GGA-PBEsol predicts that CuI in F-43m, no. 216 (in shear on (111) along [11-2], other stresses relaxed) has a true shear stress (at 1.4% shear strain) of 0.17 GPa, a true shear stress (at 3.5% shear strain) of 0.41 GPa, a true shear stress (at 7% shear strain) of 0.77 GPa, a true shear stress (at 10.5% shear strain) of 1.09 GPa, a true shear stress (at 14% shear strain) of 1.37 GPa and a true shear stress (at 17.5% shear strain) of 1.61 GPa. HSE predicts that C on Si's site next to interstitial Na in α-quartz SiO2 in P3221 (charge 0, spin 1/2, about C1 symmetry, nucleus: Si with 4 O at 1.61 to 1.62 Å, 2.9 Å from the atom with the most spin) (remark: the isotropic part lacks core polarization) has a principal ²⁹Si hyperfine value (smallest in size) of -46.3 MHz, a principal ²⁹Si hyperfine value (middle in size) of -46.4 MHz and a principal ²⁹Si hyperfine value (largest in size) of -57.4 MHz. RPBE on r2SCAN+rVV10 geometries predicts that a wurtzite Al0.67Sc0.33N(0001) film sandwiched between two Mo(110) electrodes under short-circuit boundary conditions (8 cation planes thick, ordered alloy with zigzag chains of the rarer cation, bcc Mo strained to fit the film, abrupt single-domain model, with 1/3 H added for each outermost cation at its top interface, at the bottom electrode) (remark: the same calculation in r2SCAN+rVV10 missed its lab check; includes any change in the interface's bonding) has a change in the electron barrier on polarization switching (pointing away from the electrode minus toward it) of -0.31 eV. LC-ωPBE-D3(BJ)/SMD//B3LYP-D4 predicts that the attack of aqueous OH⁻ that breaks the Si–Si bond of the Si cluster model SiH3-SiH3 (1 further explicit water, etchant at 1 mol/L, associative path) (remark: this method missed its lab check; with so few waters the separated reactants lie too high, so the etchant seems too reactive) has a Gibbs energy of the product complex relative to the separated reactants (25 °C) of -75.1 kJ/mol. r2SCAN+rVV10 gives a free-standing (011) film of 8 cation layers cut from polar orthorhombic (Pca21) Hf0.5Zr0.5O2 (polar axis c, Hf and Zr in alternate planes, with 1 HCl taken up on each face per 37 Å² cell) (remark: not checked against measurements; it may have no barrier to the lower form; only metastable) a mean bond length of Cl bound to 1 cation (at the polarization's positive face) of 2.41 Å, a mean Bader charge of Cl bound to 1 cation (at the polarization's positive face) of -0.68 e, a mean bond length of OH bound to 2 cations (at the polarization's positive face) of 2.20 Å and a mean Bader charge of OH bound to 2 cations (at the polarization's positive face) of -0.71 e. r2SCAN+rVV10 predicts that the Nb(110) surface carrying 9.8 adsorbed hydrogen atoms per nm², with no termination before adsorption (0.92 nm² cell) (remark: from a provisional projection) has a mean ICOHP of the intact back bonds to Nb before the modification (surface Nb bonded to 2 H of the added atoms) of -2.13 eV and a mean ICOHP of the intact back bonds to Nb after the modification (surface Nb bonded to 2 H of the added atoms) of -1.92 eV. RPBE gives NiSi2 in Fm-3m, no. 225 (fluorite-type structure, in shear on (001) along [110], other stresses relaxed) (remark: past the first instability in r2SCAN) a true shear stress (at 31.5% shear strain) of 15.1 GPa, a true shear stress (at 35% shear strain) of 16.2 GPa and a true shear stress (at 35.9% shear strain) of 16.3 GPa. rev-vdW-DF2 predicts that CNH2 on Al-terminated D0₂₃-ZrAl3(110) (remark: this method missed its lab check) has a formation energy (against CH4(g), NH3(g) and H2(g)) of 1.69 eV. HSE gives a vacancy–Ge defect pair (V_N–Ge_Al) in AlN (net spin 1 μB at charge +1 and 0 μB at charge 0) (remark: such values missed their lab check) a relaxation energy (charge +1, from the geometry of charge 0) of 0.79 eV, a Huang Rhys factor (charge +1, from the geometry of charge 0) of 16, an effective phonon energy (charge +1, along the +1/0 configuration coordinate) of 41 meV, a relaxation energy (charge 0, from the geometry of charge +1) of 0.82 eV, a Huang Rhys factor (charge 0, from the geometry of charge +1) of 16 and an effective phonon energy (charge 0, along the +1/0 configuration coordinate) of 45 meV. ωB97X-D3(BJ) gives the reactant complex of the gas-phase ligand exchange Ti(CH3)Cl3 + Al(N(CH3)2)3 → Ti(N(CH3)2)Cl3 + Al(N(CH3)2)2(CH3) (singlet) a Ti-C distance (bond that the reaction breaks) of 2.02 Å, a Ti-C Mayer bond order (bond that the reaction breaks) of 1.25, a Al-N distance (bond that the reaction breaks) of 1.96 Å, a Al-N Mayer bond order (bond that the reaction breaks) of 0.57, a Ti-N distance (bond that the reaction forms) of 2.05 Å and a Ti-N Mayer bond order (bond that the reaction forms) of 0.70. r²SCAN gives an O atom (bonded to 1 Ga and 3 Zn; 3.01 Å from the defect) at an O vacancy (charge +2; the missing O was bonded to 1 Ga and 2 Zn; nearest metals Zn at 2.2 Å, Zn at 2.3 Å, Ga at 2.7 Å, Ga at 3.1 Å and Zn at 3.3 Å) in amorphous GaZnO_x (Ga/Zn = 1/5) (remark: not checked against measurements; a learned potential made the glass; includes a lasting rearrangement of the glass; without the cell's charged background, about 0.2 eV higher per unit of positive charge; with the core hole its sign may differ) an initial-state O 1s binding-energy shift (relative to its element's mean in the defect-free film) of 0.17 eV and an initial-state O 1s binding-energy shift (relative to the same atom without the defect) of -0.10 eV. r2SCAN ΔSCF on r2SCAN+rVV10 geometries predicts that a Hf atom (in Cl2Hf; bonded to 2 Cl, and to 4 O of the surface) of the adsorbed product of the step O-H* + O-HfCl3* → (O)2HfCl2* + HCl (earlier: HfCl4 binds at O-H and loses Cl as HCl) on hydroxylated monoclinic ZrO2(-111), with 4.5 bridging OH per nm² (coverage 0.75 per nm²) (remark: not checked against measurements; the product may have lower forms; less sure for a transition metal in a compound) has a core-level Hf 4f7/2 binding-energy shift (relative to Hf bonded to 4 Cl in gaseous HfCl4) of -3.79 eV, an initial-state part of the Hf 4f7/2 shift (relative to Hf bonded to 4 Cl in gaseous HfCl4) of -2.60 eV and a final-state (screening) part of the Hf 4f7/2 shift (relative to Hf bonded to 4 Cl in gaseous HfCl4) of -1.19 eV.